* perovskite compound SrTiO3, (110) film at 0% biaxial strain, space group Cm, pseudocubic axes a ≤ b, single domain at 0 K and fixed strain: LDA (remark: the same calculation in r2SCAN+rVV10 missed its lab check; a very soft mode makes the permittivity uncertain normal to the film; functionals disagree over twofold along one direction; functionals disagree on how polar it is; the cell is polar, so this may be a frozen ferroelectric's response; its symmetry isn't settled; omits the quantum motion that keeps real SrTiO3 non-polar) smallest principal value of the zero-frequency dielectric tensor 476, intermediate principal value of the static permittivity tensor 590, largest eigenvalue of the static dielectric tensor 11740
* zincblende Si0.5Ge0.5, sulfur incorporated on the silicon sublattice (S_Si), an ordered alloy, net spin 1 μB at charge +1 and 0 μB at charge 0: DD-r2SCAN charge-state transition level (0/+1) referenced to the VBM 0.73 eV, charge-state transition level (0/+1) under the CBM 0.37 eV
* commensurately strained Al0.25Ga0.75N on (0001) GaN, Ga atom (bonded to 4 N at 1.95 to 1.96 Å; 1.0 Å into the GaN from the interface at the Ga face (0001) of GaN) in a stack: HSE06 ΔSCF (remark: atoms' shifts narrowly missed their lab check; one small model of the interface; the alloy is an ordered stand-in) Ga 2p BE shift (reference: mean peak position inside the GaN) 0.06 eV
* Pd(110) substrate with a pseudomorphic Pt coating: r2SCAN+rVV10 pseudomorphic strain of the layer relative to its own face-centred cubic (110) plane (positive when stretched) -0.9 %